DFT results

Mg4Sn3Ge3O16 in #156, Vac_Mg⁰ (site 2 of 4), 26-atom cell, μi = μi(pure element)
functional: DFT-LDA
remark: doubtful: it includes the strain energy of another functional's geometry
energy of formation: 10.39 eV

CoAuIn in #156
functional: MACE-MPA-0 (machine-learned potential)
atomic volume: 16.6 A^3/atom

LaY2Sc3O9 in #1, Ca_Y (site 1 of 2), on 1 of 4 sublattice sites
functional: DFT (r2SCAN)
total spin magnetic moment of the cell: 1 Bohr magnetons
max. atomic spin moment ms: 0.519 Bohr magnetons

InGaAl3P5 in #1, Vac_Al⁰ (site 2 of 3), 40-atom cell, μi = μi(pure element)
functional: DFT (r2SCAN)
energy of formation: 5.36 eV

Hf3Zr2Se6Te4 in #156, Se_Te⁰ (site 1 of 4), 45 atoms per supercell
functional: HSEsol
electronic DOS in a window of about ±0.4 eV centered on the Fermi energy: 0.147 states/eV per atom

TaWCo9Cu in #160, Ti_Ta, on 1 of 4 sublattice sites
functional: DFT (PBEsol)
electronic DOS in a window of about ±0.4 eV centered on the Fermi energy: 1.083 states/eV per atom
spin polarisation near the Fermi level: -44.32 %
total spin magnetic moment of the cell: 33.59 Bohr magnetons
max. atomic spin moment ms: 1.351 Bohr magnetons

CaCu2Zn2 in #139, Ag_Zn, on 1 of 10 sublattice sites
functional: PET-MAD-S 1.6 (machine-learned potential)
ΔE_sub: 0.43 eV

LaFe in #194, Vac_La⁰, 32 atoms per supercell
functional: DFT (r2SCAN)
electronic DOS in a window of about ±0.4 eV centered on the Fermi energy: 0.897 states/eV per atom
spin polarisation near the Fermi level: -20.59 %
total spin magnetic moment of the cell: 20.82 Bohr magnetons
max. atomic spin moment ms: 1.854 Bohr magnetons

Ir4Pt2AlCo5 in #139
functional: DFT (PBEsol)
remark: doubtful
magnetic moment per atom: 0.56 Bohr magnetons per atom

(001)-oriented strontium orthosilicate surface in #70, film thickness 6.4 Å
functional: PBEsol+D3(BJ)
VBM depth below vacuum: 5.53 eV

Sr2Rh5Sb4 in #69, Ge_Sb, on 1 of 12 sublattice sites
functional: hybrid DFT (HSE06)
remark: doubtful: a reported test of magnetic order or of stability may not show what is said of it
electronic DOS in a window of about ±0.4 eV centered on the Fermi energy: 0.374 states/eV per atom

(101)-oriented silver aluminum selenide surface in #84, film thickness 17.2 Å
functional: LAK
VBM depth below vacuum: 6.11 eV

ZrNb2WN4 in #156, Hf_Nb (site 1 of 2), on 1 of 8 sublattice sites
functional: vdW-DF3-opt1
electronic DOS in a window of about ±0.4 eV centered on the Fermi energy: 0.317 states/eV per atom

(110)-oriented CaZn surface in #221, film thickness 5.1 Å
functional: DFT (r2SCAN)
electronic DOS in a window of about ±0.2 eV centered on the Fermi energy: 0.726 states/eV per atom

AgPd5InSb in #107
functional: DFT (r2SCAN)
electronic DOS in a window of about ±0.4 eV centered on the Fermi energy: 0.402 states/eV per atom

Sc4AgCu2Zn in R-3m, neutral Ag vacancy, 32-atom cell
functional: DFT (PBEsol)
electronic DOS in a window of about ±0.4 eV centered on the Fermi energy: 0.936 states/eV per atom

Th3P4-type La3Se4, P_Se, P doping level: 6.25%
functional: DFT-LDA
electronic DOS in a window of about ±0.4 eV centered on the Fermi energy: 0.644 states/eV per atom

La2Ni4AgSi3 in #115, Si_Ni⁰ (site 2 of 3), 30-atom cell, μi = μi(pure element)
functional: DFT (PBEsol)
energy of formation: 0.30 eV

BaCuAs in #198, Ba_i⁰, 24-atom cell, μi = μi(pure element)
functional: DFT (r2SCAN)
energy of formation: 3.98 eV

(100)-oriented Sc4SbTe3 surface in #139, film thickness 8.7 Å
functional: DFT-LDA
vacuum work function: 3.70 eV

WN in Pm-3m, (110) surface, 3.9 Å film
functional: DFT (r2SCAN)
mean NN distance: 1.924 Å
film thickness measured between the outermost atomic centers: 2.586 Å
minimum interatomic distance: 1.906 Å

Ni6Zn2Ge in P-62m, (10-10) surface, 11.7 Å film
functional: DFT (PBEsol)
electronic DOS in a window of about ±0.2 eV centered on the Fermi energy: 0.854 states/eV per atom

B4N3P in #38, C_P, on 1 of 8 sublattice sites
functional: DFT (r2SCAN)
a-axis length: 2.685 Å
b-axis lattice constant: 5.488 Å
length of lattice vector c: 7.774 Å
average distance from the dopant site to its 4 nearest neighbors: 1.583 Å
lattice volume change on a per-atom basis: -2.542 %

(100)-oriented ScTaCo2Bi2 surface in #31, film thickness 8.6 Å
functional: HSE03+SOC
calculated minimum direct band gap: 0.456 eV

La2RuSi in #160, B_i⁰, 28 atoms per supercell
functional: DFT (PBEsol)
remark: doubtful: the average over energy may be far from the value at the Fermi level itself, and can even change the other way
electronic DOS in a window of about ±0.4 eV centered on the Fermi energy: 0.977 states/eV per atom

Cs2Rb2Na8As3P in #42
functional: WC
remark: doubtful: it includes the strain energy of another functional's geometry
E_mix (ref. CsRbNa4As2 and CsRbNa4P2, both Pmm2): 0.224 meV/atom

(110)-oriented Ti2MoAu surface in #123, film thickness 11.3 Å
functional: DFT (r2SCAN)
E_surf: 2.04 J/m²

Sc4CSeS2 in #139
functional: r2SCAN+rVV10
enthalpy of formation: -1.79 eV atom⁻¹

TaNb2W5 in #139, Vac_W⁰ (next to 4 Nb, 2 Ta and 2 W), 32 atoms per supercell
functional: HSE12
electronic DOS in a window of about ±0.4 eV centered on the Fermi energy: 0.508 states/eV per atom

HfMn2 in P63/mmc, (10-10) surface, 4.2 Å film
functional: DFT (PBEsol)
mean NN distance: 2.484 Å
film thickness measured between the outermost atomic centers: 3.144 Å
minimum interatomic distance: 2.306 Å

Au2AgIn2Sn in #115, Sn_Ag⁰, 24-atom cell, μi = μi(pure element)
functional: DFT (PBEsol)
remark: doubtful
energy of formation: -0.72 eV

W5Ag3 in #71
functional: SevenNet-l3i5 (machine-learned potential)
remark: doubtful: it relaxed to a cell whose proportions differ from the given one's by over 8%
enthalpy of formation: 0.62 eV atom⁻¹